## monoclinic Ba₂Bi₂O₅(101̄)/cubic SnTe(111)
r2SCAN+rVV10 with HSE06 band edges results
valence band discontinuity ΔE_v (positive if higher in Ba₂Bi₂O₅): -2.47 eV
conduction band discontinuity ΔE_c (positive if higher in Ba₂Bi₂O₅): 0.00501 eV

## cubic VFeSb (100) surface
r2SCAN results
E_vac − E_F: 3.59 eV